First-principles data

compound	symmetry	theory	remark	formation energy per atom [eV per atom]
orthorhombic SrNa2SiTe4	I222	HSE06	-	-0.93
InAl4N5	Imm2	PBEsol	-	-1.17
tetragonal AlCrRh4Ga2	P4/mmm	SevenNet-l3i5 (machine-learned potential)	-	-0.64
Au2GaSe3	Cc	PBEsol+D3(BJ)	doubtful: it includes the strain energy of another functional's geometry	-0.07
trigonal Mg3Pd4Pb2	P-3m1	LAK	doubtful: it includes the strain energy of another functional's geometry	-0.32
triclinic Ga6AlBN4As4	P1	PET-OMat-S+D3(BJ) (machine-learned potential)	-	-0.21
rhombohedral Sc2TiVO6	R3	r2SCAN	not the ground state	-3.40
rhombohedral Mg2Mn2S3Se	R-3m	PBEsol	not the ground state	-0.90
Ga6Al2P5Sb3	R3m	r2SCAN	-	-0.34
rhombohedral SrMg2Au2In2	R-3m	HSE06	-	-0.44
hexagonal V2SiP2S2	P-6m2	PET-MAD-S 1.6 (machine-learned potential)	-	-0.40
tetragonal MgSn4Te5	I4/m	SOGGA	-	-0.38
Pt4Co4Ga	I4/mmm	PBEsol	-	-0.17
tetragonal BeAg2HfS4	I-42m	r2SCAN	-	-0.91
orthorhombic Cu2InAlSe4	Aem2	PBEsol	-	-0.47
orthorhombic FePtO4	Imm2	PBEsol	-	-0.94
trigonal Rh2Au	P-3m1	RPA@PBEsol	doubtful: it includes the strain energy of another functional's geometry	0.15
tetragonal YHf4Fe5	P4/mmm	PET-OMat-S (machine-learned potential)	-	-0.23
Mn4Fe8NiPt	C2	r2SCAN	doubtful: it includes the strain energy of another functional's geometry	0.27
trigonal FeNiSe	P-3m1	HSE06+D3(BJ)	doubtful: it includes the strain energy of another functional's geometry	-0.31
PbSi4C4Sn	Cm	vdW-DF3-opt1	doubtful: it includes the strain energy of another functional's geometry	0.43
trigonal Nb2WMoCo8	P3m1	r2SCAN	doubtful: a missing or small moment may come from starting with too little spin, or none	0.10
tetragonal Fe4Ni2GaGe	P-4m2	r2SCAN	-	-0.17
C6F8O4	P-1	LDA	doubtful: it includes the strain energy of another functional's geometry	-1.47